Calculated properties

Formula, System, Theory, Remark, Average magnitude of the ¹⁷O quadrupole coupling constant C_Q over all O atoms [MHz], "Mean abs(C_Q) of ¹⁷O (42 sites, O–metal CN = 3) [MHz]", "Mean abs(C_Q) of ¹⁷O (54 sites, O–metal CN = 4) [MHz]"
a-InGaZnO4, "96 O atoms, defect-free, melt-quenched sample 7", HSE06 on r2SCAN geometries, such values missed their lab check; a learned potential made the glass, 3.68, 4.86, 2.76